Calculated properties

1. AlAs$_{1-x}$P$_{x}$ (x = 0.8125)/Al$_{0.0625}$Ga$_{0.9375}$P$_{0.875}$Sb$_{0.125}$ interface grown on GaAs(001): HSE06 + SOC conduction band lineup (Al$_{0.0625}$Ga$_{0.9375}$P$_{0.875}$Sb$_{0.125}$ measured from AlAs$_{0.1875}$P$_{0.8125}$) 0.399 eV, valence band lineup (AlAs$_{0.1875}$P$_{0.8125}$ measured from Al$_{0.0625}$Ga$_{0.9375}$P$_{0.875}$Sb$_{0.125}$) -0.740 eV, theoretical bandgap of AlAs$_{0.1875}$P$_{0.8125}$ 1.854 eV, theoretical bandgap of Al$_{0.0625}$Ga$_{0.9375}$P$_{0.875}$Sb$_{0.125}$ 1.514 eV
2. crystalline MoTaC$_{2}$/a-ZrO$_{2}$ interface, with 7 interfacial O atoms per nm²: r2SCAN meta-GGA (remark: a learned potential made the glass) Φ$_{m}$,vac (separated metal slab) 5.674 eV
3. LiO(0001)/Nb$_{2}$O$_{5}$(100) stack: r2SCAN+rVV10 with HSE06 band edges valence band lineup (LiO measured from Nb$_{2}$O$_{5}$) 2.84 eV, conduction band lineup (LiO measured from Nb$_{2}$O$_{5}$) 3.10 eV
4. BaMg$_{2}$Sb$_{2}$(0001)/CdAs$_{2}$(100) stack: r2SCAN+rVV10 with HSE06 band edges valence band lineup (BaMg$_{2}$Sb$_{2}$ measured from CdAs$_{2}$) 0.08 eV, conduction band lineup (BaMg$_{2}$Sb$_{2}$ measured from CdAs$_{2}$) 0.34 eV
5. YPtSb(110) with a PdCu$_{3}$(110) overlayer: r2SCAN+rVV10 with HSE06 band edges (remark: this method failed a lab check: a barrier's change between two metals on one substrate) n-type Schottky barrier height 0.79 eV, p-type Schottky barrier height -0.15 eV
6. LaCu2 on Ga2AsP(001): r2SCAN meta-GGA interface energy per unit area -1.15 J/m2
7. AgAlS$_{2}$(101)/MgGeP$_{2}$(101) stack, coincidence cell 2: r2SCAN+rVV10 (remark: this method missed its lab check) valence band lineup (AgAlS$_{2}$ measured from MgGeP$_{2}$) -0.19 eV, conduction band lineup (AgAlS$_{2}$ measured from MgGeP$_{2}$) 0.65 eV
8. monolayer SnS on Sn(101): r2SCAN+rVV10 with HSE06 band edges (remark: this method failed a lab check: a barrier's change between two contacts, against spectra) n-type Schottky barrier height 0.922 eV, p-type Schottky barrier height 1.216 eV
9. Ca$_{2}$AsI(0001) on a ThCl$_{4}$(100) substrate: r2SCAN+rVV10 work of separation 0.64 J/m2, shortest distance across the interface 2.88 Å, interfacial dipole energy -0.45 eV
10. BaZnF$_{4}$(010) on a MgTe$_{2}$O$_{5}$(001) substrate: r2SCAN+rVV10 work of separation 0.30 J/m2, shortest distance across the interface 2.55 Å, interfacial dipole energy 0.23 eV
11. TiAl$_{3}$(112) on a BaH$_{2}$(100) substrate: r2SCAN+rVV10 shortest distance across the interface 1.84 Å, interfacial dipole energy 1.25 eV
12. B in place of Si at the interface of Pt2Si(001) on Si(001), 1.69×10¹⁴ per cm²: HSE06 hybrid DFT (remark: an idealized interface; the same calculation in r2SCAN failed its lab check) n-type Schottky barrier height 1.00 eV, p-type Schottky barrier height 0.15 eV
13. F as an interstitial at the interface of TiN(001) on Si(001), 1.35×10¹⁴ per cm²: HSE06 hybrid DFT (remark: a coarse k-mesh; an idealized interface; the same calculation in r2SCAN failed its lab check) Schottky barrier height change for electrons relative to the clean interface 0.04 eV
14. As$_{2}$Se$_{3}$(010) on a HfS$_{3}$(001) substrate: r2SCAN+rVV10 work of separation 0.27 J/m2, shortest distance across the interface 3.40 Å, interfacial dipole energy 0.06 eV
15. largely disordered Ni3Ca on amorphous HfO2: r2SCAN with HSE06 band edges (remark: a learned potential made the glass; doubtful) p-type Schottky barrier height 4.247 eV
16. NaTaO$_{3}$/KTaO$_{3}$ interface grown on CaSnO$_{3}$(001): a dielectric-dependent hybrid + SOC (remark: this method failed a lab check: barrier for electrons) conduction band lineup (KTaO$_{3}$ measured from NaTaO$_{3}$) -0.408 eV